Calculated properties

Within r2SCAN+U shifted to the HSE06 gap, RbCr3O8 [C2/m] is found to have an E_onset (direct absorption, α = 1/μm) of 3.25 eV, a calculated E_onset − E_g of 0.11 eV, an E_onset (direct absorption, α = 10/μm) of 3.35 eV, an optical absorption coefficient for vertical transitions at a wavelength of 589 nm of 0.00 per μm and a η_max of an ideal 0.5 μm thick solar cell (direct transitions only) of 2.5 %. Within DFT (r2SCAN), Mg30ZnNbO32 [P4/mmm] is found to have a 300 K effective density of valence-band states N_V of 1.6e+21 cm⁻³ and an energy separation to the next valence band of the same spin of 0.00 eV. Sr2Cu4GeP3 [P-4m2] was studied in DFT (r2SCAN), where its formation enthalpy equals -0.6 eV/atom. BaMg2MnSe4 [Cmcm] was studied in r2SCAN+rVV10, where its elastic constant C11 equals 97.3 GPa, its elastic constant C12 equals 38.4 GPa, its elastic constant C13 equals 35.8 GPa, its elastic constant C22 equals 94.7 GPa, its elastic constant C23 equals 30.5 GPa and its elastic constant C33 equals 75.4 GPa. When As2S3 (amorphous) is measured, the optical gap is 2.4 eV (Tauc gap, bulk glass, approximate). arsenious sulfide (As2S3) [R-3m] was studied in hybrid DFT (HSE06), where its calculated band gap E_g equals 1.3 eV. La5Tc2O12 [C2/m] was studied in DFT (r2SCAN), where its magnetic moment equals 0.0 Bohr magnetons per atom. linarite (PbCu(SO4)(OH)2) was studied in hybrid DFT (HSE06), where its calculated band gap E_g equals 3.9 eV. body-centered cubic quicksilver was studied in DFT (r2SCAN), where its bare plasma frequency ω_pl equals 4.96 eV, its v_F,rms equals 11.7 ×10⁵ m/s and its ρ_0λ product equals 24.3 ×10⁻¹⁶ Ω m². Within r2SCAN+U, NH4CuCl3 [P-4m2] is found to have a magnetic moment of 0.0 Bohr magnetons per atom. Within r2SCAN+rVV10, manganese silicon telluride (Mn3Si2Te6) [P-31c] is found to have a m_h (∥ ab) of 0.37 m0 and a hole effective mass along the c axis of 0.86 m0. Within DFT (r2SCAN), Sc2HfCu3 [Cmmm] is found to have a bulk elastic modulus of 108 GPa. AuPa(PO4)2 [C2/m] was studied in DFT (r2SCAN), where its number of 3p electrons per phosphorus atom in filled states equals 1.0, its occupied P 3p band center relative to the valence band maximum equals -6.26 eV, its number of 2p electrons per oxygen atom in filled states equals 4.8 and its occupied O 2p band center relative to the valence band maximum equals -4.07 eV. Experiment gives ZnTiO3 (R-3) a band gap of 3.06 eV and a band gap of 3.1 eV. Within hybrid DFT (HSE06), hexagonal zinc metatitanate is found to have a calculated minimum direct energy gap of 4.79 eV and a calculated electronic band gap E_g with SOC included of 4.77 eV. NbMnB4 [P6/mmm] was studied in DFT (r2SCAN), where its ε_2 at 3 eV excluding the intraband (Drude) term equals 13 and its ε_2 at 5 eV excluding the intraband (Drude) term equals 9.2. Within r2SCAN+rVV10, PdBrCl3 [P1] is found to have a formation enthalpy of -0.5 eV/atom. rubidium magnesium hydride (RbMgH3) [R-3m] was studied in DFT (r2SCAN), where its formation enthalpy equals -0.3 eV/atom.